Calculations on the gas-phase ion-pair formation e⁻ + AuCl3 → AuCl2⁺ + Cl⁻ + e⁻ with PBE0-D3(BJ)//ωB97X-D3(BJ) (remark: not checked against measurements; a ground state's spin is unsure) yield a thermodynamic energy threshold E_thr at 0 K of 8.45 eV.
Calculations on the reaction O-H* + AlMe3 → O-AlMe2* + CH4 (AlMe3 = trimethylaluminium) at a full inhibitor layer of acetic acid (bound by AcOH + OH* → C2H3O2* + H2O; 5.4 per nm²), less one molecule per cell, on amorphous Al₂O₃ film surface with an areal OH density of 7.2/nm² (1.11 nm² surface unit cell) with r²SCAN+rVV10 (remark: an unconfirmed saddle; one patch of a glass that a learned potential made; the reference layer relaxed to a lower form; the slab has a lower form) yield a transition-state Bader charge of the reacting O atom of -1.58 e, a transition-state Bader charge of the reacting H atom of 0.42 e, a transition-state Bader charge of the reacting Al atom of 2.43 e and a transition-state Bader charge of the reacting C atom of -0.64 e.